According to DFT-r2SCAN, W2CrB6 (space group P6/mmm, hexagonal) has a magnetization M of 0.00 μB/atom. According to r2SCAN+rVV10, Ag2PbO2 (space group C2/c) has a bulk elastic modulus of 55 GPa. According to r2SCAN+rVV10, BaGaAlTe4 (space group P4/nbm, tetragonal) has a V/N of 34.8 Å³/atom. At the DFT-r2SCAN level, TaCoB (space group Pnma, orthorhombic) shows a V/N of 10.8 Å³/atom. At the DFT-HSE06 level, BaBiTaO6 (space group P-6c2, hexagonal) shows a computed VBM–CBM gap of 2.76 eV. According to r2SCAN+U, Sr2Co2O5 (space group Pmc2_1, orthorhombic) has a theoretical density of 5.17 g cm⁻³ and a decomposition energy (negative if stable) of 1 meV/atom. According to DD-r2SCANH, CaBeF4 (space group Cmcm, orthorhombic) has an Eg^dir − Eg (DD-r2SCANH) of 0.26 eV. According to DFT-PBE, Ti5CuIn3 (space group P6_3/mcm, hexagonal) has a maximum on-site magnetic moment of 0.39 μ_B, a saturation magnetic polarisation Js of 0.09 T, a magnitude of the spin polarization at the Fermi level of 2 % and an energy by which FM order is favored over the best competing order of 0.1 meV per magnetic atom. At the DFT-r2SCAN level, Zn(OH)F (space group Pnma, orthorhombic) shows a formation enthalpy of -1.79 eV per atom. At the DFT-PBE level, KMgP (space group P4/nmm) shows a V/N of 25.4 Å³/atom. According to DFT-r2SCAN, LaCuSnS3 (space group Cmcm) has a formation enthalpy of -1.24 eV per atom. At the r2SCAN+U level, LiNiVF7 (space group P-1, triclinic) shows a formation enthalpy of -2.83 eV per atom.